First-principles data

tetragonal CaLaAlO₄ (I4mm), point defect v_O⁰ (next to 2 Al), 35-atom cell by PBE => theoretical widest gap near the Fermi level 2.350 eV, theoretical gap between filled and empty levels 0.929 eV
trigonal CdZn₂Te₃ (P3m1), point defect Zn_Cd⁰, 24-atom cell by PBEsol+D3(BJ)+U => theoretical widest gap near the Fermi level 0.958 eV, theoretical gap between filled and empty levels 0.958 eV
Sc2InAl2N5 (R3m) by PBE => theoretical widest gap near the Fermi level 0.882 eV, theoretical gap between filled and empty levels 0.882 eV
cubic Hf₃GeO₈ (P4̄3m), point defect Y_Hf, 1 in 6 by PBE (remark: doubtful) => theoretical widest gap near the Fermi level 4.462 eV
cubic barium metastannate (Pm3̄m), point defect v_Sn⁰, 40-atom cell by PBE (remark: doubtful: the moment doesn't fit the electron count, so bands are partly filled on this k-mesh) => theoretical widest gap near the Fermi level 1.734 eV, theoretical gap between filled and empty levels 0.000 eV [lab value: BaSnO3 (cubic perovskite, Pm-3m): band gap 2.99 eV (single crystal, 298 K, indirect, melt-grown, undoped, optical absorption)]
orthorhombic GeHf₂O₆ (C222), point defect N_O (next to 2 Hf), 16.7% N by PBE0 (remark: doubtful) => theoretical widest gap near the Fermi level 2.758 eV
ZrSe2 (P21/c) by r2SCAN => theoretical widest gap near the Fermi level 0.649 eV, theoretical gap between filled and empty levels 0.649 eV [lab value: ZrSe2 (phase not stated): band gap 1.2 eV (single crystal, 298 K, indirect, E perpendicular to c, optical transmission)]
monoclinic MgCdZnO₃ (Cm) by HSE06@PBE => theoretical widest gap near the Fermi level 2.302 eV, theoretical gap between filled and empty levels 2.302 eV
Sc4InN5 (R-3m) by HSEsol => theoretical widest gap near the Fermi level 1.446 eV, theoretical gap between filled and empty levels 1.446 eV
monoclinic Mg₅ZnO₆ (P2/m), point defect v_O⁰ (site 3 of 4), 24-atom cell by HSE06@PBE => theoretical widest gap near the Fermi level 3.191 eV, theoretical gap between filled and empty levels 3.191 eV
monoclinic WMo₃S₆Se₂ (Pm) by r2SCAN => theoretical widest gap near the Fermi level 0.850 eV, theoretical gap between filled and empty levels 0.850 eV
monoclinic hafnium(IV) oxide by PBE => theoretical widest gap near the Fermi level 4.029 eV, theoretical gap between filled and empty levels 4.029 eV [lab value: band gap 5.8 eV (monoclinic)]
orthorhombic Pb₂HfTiO₆ (Pmm2), point defect Ti_Pb⁰, 30-atom cell by HSE06 => theoretical widest gap near the Fermi level 1.464 eV, theoretical gap between filled and empty levels 1.358 eV, net spin moment of the cell 2 μB, largest spin moment on one atom 1.072 μB
monoclinic Na₃Cu₅O₄ (Cm), point defect Cu_Na⁰ (10-fold site), 24-atom cell by RPBE => theoretical widest gap near the Fermi level 0.731 eV, theoretical gap between filled and empty levels 0.731 eV
trigonal YLuO₃ (P3m1) by PBE0 => theoretical widest gap near the Fermi level 6.534 eV, theoretical gap between filled and empty levels 6.534 eV
trigonal PbCdI₄ (P3m1), point defect Cd_Pb⁰, 24-atom cell by PBE0 => theoretical widest gap near the Fermi level 3.470 eV, theoretical gap between filled and empty levels 3.470 eV